DFT results

antiparallel bilayer of GaS on H-MoTe2 midway between AbA BaaB and AbA CbbC stacking, stacking written from the bottom layer up, anion sites capitalized, lattice mismatch fully accommodated by strain; rev-vdW-DF2 (remark: not checked against measurements; sensitive to the choice of valence shells); energy relative to AbA BaaB stacking 19.89 meV per unit cell; van der Waals gap (distance between facing atomic planes) 3.441 Å
an antiparallel bilayer of GaSe-type AlS on H-MoTe2 with its upper layer shifted 5/6 of the cell's long diagonal from AbA AccA stacking, sites lettered from the bottom, anions in capitals, strained to a common lattice, AbA BaaB is at 1/3; r²SCAN+rVV10 (remark: not checked against measurements); energy relative to AbA BaaB stacking 43.30 meV per unit cell; van der Waals gap (distance between facing atomic planes) 3.803 Å; electrostatic potential jump from the vacuum below to the vacuum above 56.8 mV